The reaction O-H* + NbF5 → O-NbF4* + HF (first ligand exchange) on hydroxylated m-HfO2(-111) with 2.3 terminal and 2.3 bridging OH per nm² (1.31 nm² cell) was studied in HSE06-D3(BJ)//r²SCAN+rVV10 (remark: not checked against measurements), where its net energy change from isolated reactants to isolated products equals -2.39 eV, its reaction energy from isolated reactants to adsorbed products (before desorption) equals -2.53 eV and its gaseous product desorption energy equals 0.14 eV.
Within optB88-vdW//rev-vdW-DF2, AlH(CH3)2Cl* dissociation to AlH(CH3)Cl* + CH3* on NiAl(100)-Al (remark: this method puts whole depositions too far uphill; a bond is so stretched that an adsorbate may be little more than its pieces) is found to have a reaction energy at infinite separation of the adsorbed species of -0.58 eV.
the reaction Ti(N(CH3)2)3(Cp)* → Ti(CH3NCH2)(N(CH3)2)2(Cp)* + H* on Si-terminated TiSi(210) (axes b < c < a) was studied in optB88-vdW//rev-vdW-DF2 (remark: this method puts whole depositions too far uphill), where its reaction energy at infinite separation of the adsorbed species equals 0.14 eV.
C6H6* dissociation to cyclo[CCHCHCHCHCH]* and H* over Rh(100) was studied in RPBE//rev-vdW-DF2 (remark: not checked against measurements), where its reaction energy at infinite separation of the adsorbed species equals 0.98 eV.
Within r²SCAN+rVV10//rev-vdW-DF2, CH* decomposition to C* and H* over oxygen-covered Ir(111) (9.7 O adatoms per nm²) (1.03 nm² cell) (remark: not checked against measurements; the layer rearranges into a higher form than its reference, and a lower one may exist; the search may have missed a lower arrangement of the layer) is found to have a reaction energy at infinite separation of the adsorbed species of 1.47 eV.
the reaction Al(N(CH3)2)2(acac)* → Al(N(CH3)2)2* + acac* on Al-terminated Ni2Al3(10-11) (acac: acetylacetonate) was studied in optB88-vdW//rev-vdW-DF2 (remark: this method puts whole depositions too far uphill), where its reaction energy at infinite separation of the adsorbed species equals 0.16 eV.
Within HSE06-D3(BJ)//r²SCAN+rVV10, the etch step (*O)2SiF2 + HCl(g) + NH3(g) → (*O)SiClF2 + *OH + NH3(g) (HCl breaking the Si-O back bond, with NH3 as the proton's relay; once the site has reacted with 1 HF) on amorphous SiO2 with 4.1 OH per nm² (at the Si that starts bonded to F at 1.57, F at 1.58, O at 1.60 and O at 1.61 Å, whose 1.61 Å bond breaks, 1.45 nm² cell) (remark: not checked against measurements; one patch of a glass that a learned potential made; one site of one small amorphous model; the surface is metastable, as it has a lower form) is found to have a net energy change from isolated reactants to isolated products of -0.08 eV.
the reaction Hf(CH3O)(MeCp)2N* + H* → Hf(MeCp)2N* + CH3OH* on Hf/N-terminated HfN(100) was studied in optB88-vdW//rev-vdW-DF2 (remark: this method puts whole depositions too far uphill; an adsorbate's ring lies on the surface, and has nearly left its metal), where its reaction energy at infinite separation of the adsorbed species equals 1.74 eV.